DFT results

formula	symmetry	method	share of the lattice thermal conductivity that is tunnelling between modes at 300 K by the Boltzmann equation in r2SCAN [%]	mean lattice thermal conductivity in r2SCAN at 300 K [W/(m K)]	ratio of the best direction's lattice thermal conductivity to the worst's at 300 K by the Boltzmann equation in r2SCAN	lattice thermal conductivity in its worst direction at 300 K by the Boltzmann equation in r2SCAN [W/(m K)]	mean width of the phonons, as a share of their frequency, at 300 K by the Boltzmann equation in r2SCAN [%]
InNaS₂	R-3m	Boltzmann equation in r2SCAN	6	2.87	1.80	1.87	3.7